| Compound | System | Theory | Remark | Thermodynamic charge-state transition energy (+2/+1) measured from the valence band top of amorphous In₂O₃ [eV] | Thermodynamic charge-state transition energy (+2/0) measured from the valence band top of amorphous In₂O₃ [eV] |
|---|---|---|---|---|---|
| oxygen vacancy near the a-HfO₂/a-In₂O₃ interface | layer: amorphous HfO₂, distance from interface 1: 5.4 Å, bonded atoms: 2 Hf | TASK | one site in one model; one charge is only metastable; a nearby site is lower; a lower state of another sort isn't counted; not converged with the cell's size; a lower structure may be missing; the same calculation in HSE06 missed its lab check | 3.36 | 3.15 |